DFT results

Task: estimate the GGA-PBEsol result for CuMnV10Si4 [I-42m].
Answer: heat of formation -0.49 eV per atom

Q: What does r²SCAN give for SnPdSr [P-62m]?
A: The heat of formation is -0.76 eV per atom.

Task: estimate the r²SCAN+D4 result for AlGaP2 [P21/m].
Answer: heat of formation -0.40 eV per atom

Task: estimate the HSE result for Cr3Pt2Au3 [Cmmm] (remark: not the ground state).
Answer: heat of formation -0.17 eV per atom

Task: estimate the HSE result for NiBaO3 [P63mc] (remark: doubtful: it includes the strain energy of another functional's geometry).
Answer: heat of formation -1.77 eV per atom

Task: estimate the rev-vdW-DF2 result for ReWS4 [P-1] (remark: doubtful: it includes the strain energy of another functional's geometry).
Answer: heat of formation -0.74 eV per atom

Task: estimate the r²SCAN+D3(BJ) result for Al4V5 [I4/mmm] (remark: doubtful: it includes the strain energy of another functional's geometry).
Answer: heat of formation -0.20 eV per atom

Q: What does GGA-PBEsol give for InY4Se2S [I4/mmm]?
A: The heat of formation is -1.57 eV per atom.

Q: What does PET-OMat-S (machine-learned potential) give for IrFe8 [I4/mmm]?
A: The heat of formation is -0.02 eV per atom.

Task: estimate the GGA-PBEsol result for chalcopyrite GaCuS2 [I-42d].
Answer: heat of formation -0.62 eV per atom

Q: What does HSE give for Zn2Hg3SeTe4 [Imm2]?
A: The heat of formation is -0.42 eV per atom.

Q: What does HSE give for NiCu3Te4 [P-43m]?
A: The heat of formation is -0.04 eV per atom.

Q: What does MACE-MPA-0 (machine-learned potential) give for Ga3AlP3Sb [R3m]?
A: The heat of formation is -0.36 eV per atom.

Q: What does OFR2 give for SnLaMg2Ge [I4mm] (remark: doubtful: it includes the strain energy of another functional's geometry)?
A: The heat of formation is -0.56 eV per atom.

Task: estimate the HSE result for FeCaC [P4/nmm] (remark: doubtful: it includes the strain energy of another functional's geometry).
Answer: heat of formation 0.39 eV per atom

Q: What does HSE give for Ta6CrGa [Pm-3]?
A: The heat of formation is -0.05 eV per atom.

Q: What does r²SCAN give for Ru2Co7Cu7 [P3m1]?
A: The heat of formation is 0.12 eV per atom.

Q: What does GGA-PBEsol give for InRhHf4 [P4/mmm]?
A: The heat of formation is -0.41 eV per atom.

Task: estimate the r²SCAN result for Ni2PdCoFe4 [I4mm].
Answer: heat of formation -0.07 eV per atom

Q: What does GGA-PBEsol give for UNaK2Cl6 [Fm-3m]?
A: The heat of formation is -1.76 eV per atom.

Task: estimate the r²SCAN result for Al4In2P3Sb3 [P3m1].
Answer: heat of formation -0.35 eV per atom

Task: estimate the HSE result for Hf6GeAs2 [P-62m] (remark: doubtful: it includes the strain energy of another functional's geometry).
Answer: heat of formation -0.82 eV per atom

Q: What does HSE give for NiRu4Ge5 [C2/m]?
A: The heat of formation is -0.25 eV per atom.

Task: estimate the MACE-MPA-0 (machine-learned potential) result for MnHf3Sc3Se2 [P-62m] (remark: doubtful: it relaxed to a cell whose proportions differ from the given one's by over 8%).
Answer: heat of formation -0.71 eV per atom

Q: What does GGA-PBEsol give for Cu2GeSeS2 [Cc]?
A: The heat of formation is -0.31 eV per atom.

Task: estimate the r²SCAN-L result for Al7Ag2La3 [R-3m] (remark: doubtful: it includes the strain energy of another functional's geometry).
Answer: heat of formation -0.48 eV per atom

Task: estimate the OFR2 result for SnAlZr10Sb4 [I422] (remark: doubtful: it includes the strain energy of another functional's geometry).
Answer: heat of formation -0.73 eV per atom

Task: estimate the r²SCAN+D3(BJ) result for Y2OBr2 [C2/m].
Answer: heat of formation -2.63 eV per atom

Task: estimate the GGA-PBEsol result for Ta5Sb4 [I4/m].
Answer: heat of formation -0.20 eV per atom

Task: estimate the GGA-PBEsol result for Fe12GaSn [P2/m].
Answer: heat of formation -0.02 eV per atom

Q: What does LDA give for a free-standing 2D crystal of InSeF [C2/m] (1 ML)?
A: The heat of formation is -1.44 eV per atom.

Task: estimate the HSE result for Zr5Hf3N8 [P3m1].
Answer: heat of formation -1.79 eV per atom